Formula; System; Functional; Remark; Result
F at the Σ9 (221)[1-10] symmetric tilt grain boundary in fcc Cu; one solute atom per 0.77 nm²; RPBE; only its sign in r2SCAN was checked against measurements; Rice-Wang change in the work of separation per solute atom (negative if embrittling) (solute at its most stable site on either fracture surface) -1.95 eV
amorphous In-Ga-Zn oxide (In:Ga:Zn = 1:3:6); "Ga atom (neighbours O at 1.84, 1.88 and 1.93 Å; H at 1.56 Å; nearest metal Zn at 3.02 Å; 1.56 Å from the defect) at an O vacancy holding one H (charge -1; as H on metal; the missing O was bonded to 2 Ga and 2 Zn; nearest metals Ga at 1.8 Å, Ga at 2.2 Å, Zn at 2.4 Å, Zn at 2.6 Å and Zn at 2.9 Å)"; LAK ΔSCF on r2SCAN geometries; "not checked against measurements; a learned potential made the glass; metals trap two of the electrons, and in HSE06 such forms are almost never as stable as charge +1; without the cell's charged background, about 0.2 eV higher per unit of positive charge"; core-level Ga 2p binding-energy shift (relative to its element's mean in the defect-free film) 0.21 eV